Simulation summary

r2SCAN+rVV10 gives zinc blende ZnO with Ca on 4.17% of the cation sites (stress-free, one quasi-random Zn46Ca2O48 cell) (remark: not checked against measurements) an energy relative to the wurtzite-type (B4) structure of 19.9 meV per formula unit.
PBEsol predicts that rock salt GaN with O on 6.25% of the anion sites and compensating vacancies on 2.08% of the cation sites (stress-free, Ga47N45O3 cell) (remark: the same calculation in r2SCAN+rVV10 missed its lab check) has an energy relative to the wurtzite-type (B4) structure of 801.1 meV per formula unit.
HSE06 on r2SCAN+rVV10 geometries gives zinc blende AlN with Sc on 37.5% of the cation sites (stress-free, one quasi-random Al30Sc18N48 cell) (remark: not checked against measurements) an energy relative to the wurtzite-type (B4) structure of 111.3 meV per formula unit.
r2SCAN+rVV10 predicts that B1-phase GaN with Ca occupying 4.17% and Ta occupying 2.08% of cation sites (stress-free, Ga45Ca2TaN48 SQS supercell, one configuration) (remark: this method missed its lab check) has an energy relative to the wurtzite-type (B4) structure of 766.6 meV per formula unit.
HSE06 on r2SCAN+rVV10 geometries predicts that B1-phase AlN with Zn occupying 6.25% and W occupying 2.08% of cation sites (stress-free, Al44Zn3WN48 SQS supercell, one configuration) (remark: the same calculation in r2SCAN+rVV10 missed its lab check) has an energy relative to the wurtzite-type (B4) structure of 303.7 meV per formula unit.
r2SCAN predicts that In-doped rocksalt Ga0.75Sc0.25N with 12.5% of the cation sites substituted (stress-free, Ga30Sc12In6N48 SQS supercell, one configuration) (remark: the same calculation in r2SCAN+rVV10 missed its lab check) has an energy relative to the wurtzite-type (B4) structure of 494.4 meV per formula unit.
LDA gives cubic zinc-blende GaN with 8.33% of the cations substituted by Sc (stress-free, Ga44Sc4N48 SQS supercell, one configuration) (remark: not checked against measurements) an energy relative to the wurtzite-type (B4) structure of 18.7 meV per formula unit.
r2SCAN gives layered hexagonal (held flat) Al0.67Sc0.33N with Ga on 8.33% of the cation sites (stress-free, one quasi-random Al28Sc16Ga4N48 cell) (remark: not checked against measurements) an energy relative to the wurtzite-type (B4) structure of 105.3 meV per formula unit.
r2SCAN gives AlN with 4.17% cation-site In doping in the layered-hexagonal (h-BN-type) phase, layers held planar (stress-free, Al46In2N48 SQS supercell, one configuration) (remark: not checked against measurements) an energy relative to the wurtzite-type (B4) structure of 256.4 meV per formula unit.
r2SCAN+rVV10 predicts that layered hexagonal GaN constrained to remain unbuckled with Sc/(total cations) = 16.7% and the dopants filling entire cation rows along the c direction (Ga40Sc8N48 periodic cell, no epitaxial constraint, relaxed lattice) (remark: not checked against measurements) has an energy relative to the wurtzite-type (B4) structure of 344.0 meV per formula unit.
HSE06 on r2SCAN+rVV10 geometries gives layered hexagonal AlN constrained to remain unbuckled with B/(total cations) = 25% and the dopants filling entire cation rows along the c direction (Al36B12N48 periodic cell, no epitaxial constraint, relaxed lattice) (remark: not checked against measurements) an energy relative to the wurtzite-type (B4) structure of 474.0 meV per formula unit.
PBEsol predicts that zinc blende AlN co-doped with 4.17% Zn and 4.17% Hf on the cation sites (stress-free, Al44Zn2Hf2N48 SQS supercell, one configuration) (remark: not checked against measurements) has an energy relative to the wurtzite-type (B4) structure of 55.0 meV per formula unit.
HSE06 on r2SCAN+rVV10 geometries predicts that AlN with 41.7% cation-site Sc doping in the layered-hexagonal (h-BN-type) phase, layers held planar (stress-free, Al28Sc20N48 SQS supercell, one configuration) (remark: not checked against measurements) has an energy relative to the wurtzite-type (B4) structure of 36.4 meV per formula unit.
PBEsol gives Sc-doped rocksalt GaN with 41.7% of the cation sites substituted (stress-free, Ga28Sc20N48 SQS supercell, one configuration) (remark: the same calculation in r2SCAN+rVV10 missed its lab check) an energy relative to the wurtzite-type (B4) structure of 237.4 meV per formula unit.
HSE06 on r2SCAN+rVV10 geometries predicts that zinc blende AlN co-doped with 4.17% Ca and 4.17% Ti on the cation sites (stress-free, Al44Ca2Ti2N48 SQS supercell, one configuration) (remark: not checked against measurements) has an energy relative to the wurtzite-type (B4) structure of 72.9 meV per formula unit.
HSE06 on r2SCAN+rVV10 geometries predicts that cubic zinc-blende GaN with 50% of the cations substituted by Sc (stress-free, Ga24Sc24N48 SQS supercell, one configuration) (remark: not checked against measurements) has an energy relative to the wurtzite-type (B4) structure of 63.9 meV per formula unit.
r2SCAN+rVV10 predicts that layered hexagonal (held flat) AlN with Ca on 8.33% of the cation sites and Si on 8.33% of the cation sites (stress-free, one quasi-random Al40Ca4Si4N48 cell) (remark: not checked against measurements) has an energy relative to the wurtzite-type (B4) structure of 244.5 meV per formula unit.
r2SCAN+rVV10 gives Y-doped rocksalt AlN with 16.7% of the cation sites substituted (stress-free, Al40Y8N48 SQS supercell, one configuration) (remark: this method missed its lab check) an energy relative to the wurtzite-type (B4) structure of 269.6 meV per formula unit.
r2SCAN+rVV10 gives cubic zinc-blende AlN with 27.1% of the cations substituted by Sc (stress-free, Al35Sc13N48 SQS supercell, one configuration) (remark: not checked against measurements) an energy relative to the wurtzite-type (B4) structure of 99.0 meV per formula unit.
r2SCAN gives zinc blende Al0.83Sc0.17N with Y on 12.5% of the cation sites (stress-free, one quasi-random Al34Sc8Y6N48 cell) (remark: not checked against measurements) an energy relative to the wurtzite-type (B4) structure of 102.0 meV per formula unit.
r2SCAN gives layered hexagonal (held flat) AlN with Mg on 8.33% of the cation sites and Zr on 8.33% of the cation sites (stress-free, one quasi-random Al40Mg4Zr4N48 cell) (remark: not checked against measurements) an energy relative to the wurtzite-type (B4) structure of 159.5 meV per formula unit.
r2SCAN+rVV10 predicts that B1-phase GaN with Mg occupying 33.3% and Ta occupying 16.7% of cation sites (stress-free, Ga24Mg16Ta8N48 SQS supercell, one configuration) (remark: this method missed its lab check) has an energy relative to the wurtzite-type (B4) structure of 204.6 meV per formula unit.
r2SCAN predicts that cubic zinc-blende Al0.75Sc0.25N with 12.5% of the cations substituted by Lu (stress-free, Al30Sc12Lu6N48 SQS supercell, one configuration) (remark: not checked against measurements) has an energy relative to the wurtzite-type (B4) structure of 121.6 meV per formula unit.
PBEsol predicts that planar-constrained hexagonal h-AlN doped with Hf on 18.8% of cation sites and charge-balanced by 6.25% cation vacancies (stress-free, Al36Hf9N48 SQS supercell, one configuration) (remark: not checked against measurements) has an energy relative to the wurtzite-type (B4) structure of 59.2 meV per formula unit.
r2SCAN gives cubic zinc-blende GaN with 33.3% of the cations substituted by In (stress-free, Ga32In16N48 SQS supercell, one configuration) (remark: not checked against measurements) an energy relative to the wurtzite-type (B4) structure of 12.1 meV per formula unit.
PBEsol predicts that layered hexagonal GaN constrained to remain unbuckled with Sc/(total cations) = 33.3% and the dopants filling entire cation rows along the c direction (Ga32Sc16N48 periodic cell, no epitaxial constraint, relaxed lattice) (remark: not checked against measurements) has an energy relative to the wurtzite-type (B4) structure of 192.1 meV per formula unit.
HSE06 on r2SCAN+rVV10 geometries gives Al0.83Sc0.17N with 2.08% cation-site La doping in the layered-hexagonal (h-BN-type) phase, layers held planar (stress-free, Al39Sc8LaN48 SQS supercell, one configuration) (remark: not checked against measurements) an energy relative to the wurtzite-type (B4) structure of 166.0 meV per formula unit.
r2SCAN+rVV10 predicts that rocksalt-structured GaN with substitutional Si (6.25% of cation sites) and charge-compensating cation vacancies (2.08% of cation sites) (stress-free, Ga44Si3N48 SQS supercell, one configuration) (remark: this method missed its lab check) has an energy relative to the wurtzite-type (B4) structure of 835.7 meV per formula unit.
r2SCAN+rVV10 predicts that rock salt AlN with In on 25% of the cation sites (stress-free, one quasi-random Al36In12N48 cell) (remark: this method missed its lab check) has an energy relative to the wurtzite-type (B4) structure of 462.5 meV per formula unit.
HSE06 on r2SCAN+rVV10 geometries gives zinc blende GaN with Be on 8.33% of the cation sites and O on 8.33% of the anion sites (stress-free, one quasi-random Ga44Be4N44O4 cell) (remark: not checked against measurements) an energy relative to the wurtzite-type (B4) structure of 12.7 meV per formula unit.
PBEsol gives zirconium-doped zinc blende GaN, 18.8% of cation sites, with vacancy compensation on 6.25% of cation sites (stress-free, Ga36Zr9N48 SQS supercell, one configuration) (remark: not checked against measurements) an energy relative to the wurtzite-type (B4) structure of 44.5 meV per formula unit.
PBEsol predicts that layered hexagonal (held flat) AlN with Lu on 33.3% of the cation sites (stress-free, one quasi-random Al32Lu16N48 cell) (remark: not checked against measurements) has an energy relative to the wurtzite-type (B4) structure of 130.6 meV per formula unit.